Calculated properties

| Formula | Space group | Case | Theory | Remark | Result |
|---|---|---|---|---|---|
| SrPdAl3 | - | (100) thin film, slab thickness of about 13 Å | PBEsol | doubtful | near-Fermi-level density of states (DOS, window half-width ≈ 0.2 eV) 0.524 states/eV per atom |
| tetragonal Nb8Au | I4/mmm, #139 | (110) facet, 6.8 Å slab | LDA | - | near-Fermi-level density of states (DOS, window half-width ≈ 0.2 eV) 1.325 states/eV per atom |
| monoclinic W2CoNi | C2/m, #12 | (010) facet, 6.9 Å slab | HSE06 | - | near-Fermi-level density of states (DOS, window half-width ≈ 0.2 eV) 0.448 states/eV per atom; spin polarisation near the Fermi level 6.49 %; maximum site-projected spin moment 2.142 μ_B |
| TaCoCuAl | P4mm | (110) surface, 4.0 Å film | PBEsol | - | near-Fermi-level density of states (DOS, window half-width ≈ 0.2 eV) 0.930 states/eV per atom |
| monoclinic Fe7Ni3 | C2/m, #12 | (100) facet, 18.8 Å slab | HSE06 | - | near-Fermi-level density of states (DOS, window half-width ≈ 0.2 eV) 0.353 states/eV per atom; spin polarisation near the Fermi level -38.36 %; maximum site-projected spin moment 3.370 μ_B |
| tetragonal LaRhPF | P4/nmm, #129 | (100) facet, 7.8 Å slab | r2SCAN+SOC | - | near-Fermi-level density of states (DOS, window half-width ≈ 0.2 eV) 0.318 states/eV per atom |
| Pd2AuAgSn4 | P-3m1 | (11-20) surface, 10.4 Å film | HSE06 | - | near-Fermi-level density of states (DOS, window half-width ≈ 0.2 eV) 0.332 states/eV per atom |
| cubic MgRuNiGa | F-43m, #216 | - | BEEF-vdW | - | near-Fermi-level density of states (DOS, window half-width ≈ 0.2 eV) 0.411 states/eV per atom; average electron speed at the Fermi level 5.378 10⁵ m/s |
| Fe3Pt2Pd | - | (101) thin film, ~10 Å slab cut parallel to {301} of the tetragonal parent structure, with Co occupying the outermost Pt sites | r²SCAN | - | near-Fermi-level density of states (DOS, window half-width ≈ 0.2 eV) 0.553 states/eV per atom; spin polarisation near the Fermi level -47.29 %; maximum site-projected spin moment 3.333 μ_B |
| tetragonal CaPdAuGa2 | P4/nmm, #129 | - | r²SCAN | - | near-Fermi-level density of states (DOS, window half-width ≈ 0.2 eV) 0.435 states/eV per atom |
| hexagonal Y2CuAs2 | P6_3/mmc, #194 | - | HSE06 | doubtful | near-Fermi-level density of states (DOS, window half-width ≈ 0.2 eV) 0.301 states/eV per atom |
| tetragonal RhPd4Ni4 | I4/mmm, #139 | (100) facet, 7.9 Å slab | HSE06 | doubtful: the cells may be in different spin or electronic states, so their differences needn't come from the stated change | near-Fermi-level density of states (DOS, window half-width ≈ 0.2 eV) 0.287 states/eV per atom; spin polarisation near the Fermi level -26.00 %; maximum site-projected spin moment 1.395 μ_B |
| hexagonal InSn | P-6m2, #187 | (11-20) facet, 9.7 Å slab | optPBE-vdW | doubtful | near-Fermi-level density of states (DOS, window half-width ≈ 0.2 eV) 0.615 states/eV per atom |
| orthorhombic HfMoGe | Pnma, #62 | (001) facet, 12.4 Å slab | optB86b-vdW | - | near-Fermi-level density of states (DOS, window half-width ≈ 0.2 eV) 0.533 states/eV per atom |
| YScAuAg | - | (110) thin film, slab thickness of about 10 Å | MS0 | - | near-Fermi-level density of states (DOS, window half-width ≈ 0.2 eV) 0.840 states/eV per atom |
| rock salt CeO | - | (001) facet, 9.8 Å slab | r²SCAN | - | near-Fermi-level density of states (DOS, window half-width ≈ 0.2 eV) 1.622 states/eV per atom |
| tetragonal CaCo2Sn2 | I4/mmm, #139 | - | PBEsol | - | near-Fermi-level density of states (DOS, window half-width ≈ 0.2 eV) 0.609 states/eV per atom |
| rhombohedral BaRh2Sb | R-3m, #166 | - | EV93 | - | near-Fermi-level density of states (DOS, window half-width ≈ 0.2 eV) 0.416 states/eV per atom; average electron speed at the Fermi level 4.174 10⁵ m/s |
| La2ScZn | P4mm | (110) surface, 10.0 Å film | r2SCAN+SOC | - | near-Fermi-level density of states (DOS, window half-width ≈ 0.2 eV) 1.133 states/eV per atom |
| triclinic Pd8SnAs2 | P-1, #2 | (100) facet, 4.5 Å slab | r2SCAN+D3(BJ)-ATM | - | near-Fermi-level density of states (DOS, window half-width ≈ 0.2 eV) 0.365 states/eV per atom |
| Co2Pt | - | (001) thin film, slab thickness of about 11 Å | WC | - | near-Fermi-level density of states (DOS, window half-width ≈ 0.2 eV) 1.256 states/eV per atom; maximum site-projected spin moment 1.981 μ_B |
| monoclinic Co3AlSi5 | C2/c, #15 | (100) facet, 11.4 Å slab | HSEsol | - | near-Fermi-level density of states (DOS, window half-width ≈ 0.2 eV) 0.288 states/eV per atom |
| orthorhombic Ge3C | Imm2, #44 | (100) facet, 9.3 Å slab | HSE06 | - | near-Fermi-level density of states (DOS, window half-width ≈ 0.2 eV) 0.311 states/eV per atom |
| tetragonal CaLaZn | I4mm, #107 | (110) facet, 7.6 Å slab | PBEsol | - | near-Fermi-level density of states (DOS, window half-width ≈ 0.2 eV) 1.220 states/eV per atom |
| ScPdAu4 | - | (010) film, about 9 Å thick (on the ordered crystal's own axes), with Ag for the outermost Au | r²SCAN | - | near-Fermi-level density of states (DOS, window half-width ≈ 0.2 eV) 0.487 states/eV per atom |
| orthorhombic MgPdGa | Pnma, #62 | (100) facet, 5.8 Å slab | r²SCAN | - | near-Fermi-level density of states (DOS, window half-width ≈ 0.2 eV) 0.451 states/eV per atom |
| tetragonal CaIrGa3 | I4mm, #107 | (100) facet, 4.2 Å slab | PBEsol | - | near-Fermi-level density of states (DOS, window half-width ≈ 0.2 eV) 0.643 states/eV per atom |
| millerite (NiS) | R3m, #160 | (11-20) facet, 9.4 Å slab | r²SCAN | - | near-Fermi-level density of states (DOS, window half-width ≈ 0.2 eV) 0.430 states/eV per atom |
| orthorhombic V3B3C | Cmcm, #63 | (001) facet, 7.4 Å slab | optB88-vdW | - | near-Fermi-level density of states (DOS, window half-width ≈ 0.2 eV) 0.563 states/eV per atom |
| tetragonal MnCo2Al3 | P4/mmm, #123 | (110) facet, 4.0 Å slab | HSE06 | - | near-Fermi-level density of states (DOS, window half-width ≈ 0.2 eV) 0.248 states/eV per atom; spin polarisation near the Fermi level -22.27 %; maximum site-projected spin moment 4.025 μ_B |
| cubic Ni2B | Fm-3m, #225 | - | OFR2 | - | near-Fermi-level density of states (DOS, window half-width ≈ 0.2 eV) 0.403 states/eV per atom; average electron speed at the Fermi level 5.232 10⁵ m/s |
| tetragonal TaNb2W3 | P4/mmm, #123 | (110) facet, 9.1 Å slab | r2SCAN+SOC | - | near-Fermi-level density of states (DOS, window half-width ≈ 0.2 eV) 0.762 states/eV per atom |